Computed values

* open-framework Si (Si24) in Cmcm, no. 63, substitutional Cl impurity (ClSi) (site 1 of 3), substituted fraction x = 1/60: HSE06 hybrid DFT calculated gap between filled and empty levels 0.000 eV
* In₃AlSb₄ in P3m1, no. 156, neutral vacant Sb site (VSb) (site 4 of 4), supercell of 32 atoms: r2SCAN meta-GGA calculated gap between filled and empty levels 0.000 eV
* NbTe₄ in C2/c, no. 15, Rh atom occupying a Nb lattice site (RhNb), substituted fraction x = 1/6: AM05 calculated gap between filled and empty levels 0.000 eV
* Ta₆NbVC₄ in P3m1, no. 156, Cr atom occupying a vanadium lattice site (Cr_V), substituted fraction x = 1/4: HSE06 hybrid DFT (remark: doubtful: the moment doesn't fit the electron count, so bands are partly filled on this k-mesh) calculated gap between filled and empty levels 0.000 eV, net spin moment of the cell 1.5 μB, largest spin moment on one atom 2.374 μB
* TaVO₅ in Pnma, no. 62, Ru atom occupying a vanadium lattice site (Ru_V), substituted fraction x = 1/4: HSE06 hybrid DFT calculated gap between filled and empty levels 1.372 eV, net spin moment of the cell 1 μB, largest spin moment on one atom 0.472 μB
* stannite-type Cu₂ZnSnSe₄, Bi atom occupying a Se lattice site (BiSe), substituted fraction x = 1/16: HSE06 hybrid DFT calculated gap between filled and empty levels 0.000 eV
* BeCd₃S₂Te₂ in R3m, no. 160, neutral vacant Be site (VBe), supercell of 32 atoms: r2SCAN+D3(BJ) calculated gap between filled and empty levels 0.000 eV
* Ge₃Si in R3m, no. 160, neutral vacant Ge site (VGe) (site 3 of 6), supercell of 72 atoms: GFN1-xTB (tight binding) calculated gap between filled and empty levels 0.000 eV